Computed values

SiO2 on Si(001) (model 3), Si dangling bond (backed by three O) (charge 0; spin moment 1 μB; 3.6 Å into the amorphous SiO2 from the interface; nearest its centre are Si at 0.0 Å, O at 1.6 Å and O at 1.6 Å) in a stack by PBEsol on HSE06 geometries (remark: atoms' shifts narrowly missed their lab check; one small model of the interface) → defect-induced initial-state Si 2p core-level shift for one atom 0.0 Å from the defect center 0.28 eV, average initial-state O 1s BE shift due to the defect for 3 atoms 1.6 Å from its center 0.11 eV, defect-induced initial-state Si 2p core-level shift for one atom 3.0 Å from the defect center 0.02 eV, average initial-state Si 2p BE shift due to the defect for 2 atoms 3.2 Å from its center 0.02 eV, defect-induced initial-state O 1s core-level shift for one atom 3.4 Å from the defect center 0.01 eV, defect-induced initial-state O 1s core-level shift for one atom 3.6 Å from the defect center 0.01 eV